formula & symmetry & functional & result \\
\hline
AsGeTe$_{2}$Zr$_{2}$ & P-4m2, tetragonal & r²SCAN & r2SCAN electron-phonon resistivity at room temperature in the lowest-resistivity direction 13.46 μΩ·cm \\
MoSiTc$_{2}$ & Fm-3m, cubic & r²SCAN & mean atomic volume 13.9 Å³/atom \\
LaSe$_{2}$Tl & R-3m, rhombohedral & HSE06 & calculated E$_{g}$^dir 2.68 eV \\
BaGe4 & I4/mmm & a learned potential, on a structure that the potential relaxed and DFT didn't & volume of the MLFF-optimized structure without DFT optimization 23.85 Å³/atom; MLIP formation energy (MLIP-relaxed structure, no DFT relaxation) -0.225 eV per atom; ΔE$_{MLIP}$ vs. competing phases (MLIP-relaxed, not DFT-relaxed) 124 meV/atom \\
O$_{4}$Sc$_{2}$Zn & Fd-3m, cubic & r²SCAN & heat of formation -3.18 eV per atom \\
dilithium hydrogen phosphate & Pmn2$_{1}$, orthorhombic & r²SCAN & maximum thickness-mode coupling k_t² for longitudinal bulk acoustic waves 37.9 %; piezoelectric charge coefficient d$_{33}$ along the direction of its maximum 23.6 pC/N; maximum longitudinal piezoelectric stress coefficient 1.36 C/m2; largest thin-film transverse piezoelectric coefficient e31,f 0.64 C/m2; g$_{33}$,max 313.0 mV m/N; largest ratio of the squared effective piezoelectric coefficient e$_{31}$,f to the absolute permittivity 5.9 GPa \\
F$_{6}$Pb$_{2}$Sn & P2$_{1}$/c, monoclinic & r2SCAN+rVV10 & magnetic moment per atom 0.00 μB/atom \\
LuReW & Imma, orthorhombic & r²SCAN & heat of formation -0.16 eV per atom \\